[r2SCAN+U shifted to the HSE06 gap] Ba₂MnNbO₆ [Pnma, #62]: threshold energy for direct absorption of 1 per micrometer = 3.03 eV, calculated offset of the absorption onset above the band gap = 0.29 eV, threshold energy for direct absorption of 10 per micrometer = 3.16 eV, optical absorption coefficient for vertical transitions at a wavelength of 589 nm = 0.00 per μm, ideal solar cell efficiency for a 0.5 μm thick absorber with direct absorption only = 3.8 %
[r2SCAN+U+rVV10] KSrCrBr6 [P-31c]: EFG Vzz (K) = 0.018 ×10²¹ V/m², EFG asymmetry parameter η at the K site = 0.00, K NQCC (absolute value) = 0.026 MHz, highest pure quadrupole resonance frequency of potassium = 0.013 MHz, EFG Vzz (Sr) = 3.63 ×10²¹ V/m², EFG asymmetry parameter η at the Sr site = 0.00
[r2SCAN meta-GGA] B₄ThW [Cmmm, #65]: Th 6d partial density of states at the Fermi level per eV per Th atom = 0.28, Th 5f partial density of states at the Fermi level per eV per Th atom = 0.29, W 5d partial density of states at the Fermi level per eV per W atom = 0.99, B 2p partial density of states at the Fermi level per eV per B atom = 0.083
[r2SCAN meta-GGA] CoMn₃P₄ [Pm, #6]: elastic stiffness constant C11 = 299 GPa, elastic stiffness constant C12 = 44.5 GPa, elastic stiffness constant C13 = 62.8 GPa, elastic stiffness constant C22 = 204 GPa, elastic stiffness constant C23 = 65.1 GPa, elastic stiffness constant C33 = 284 GPa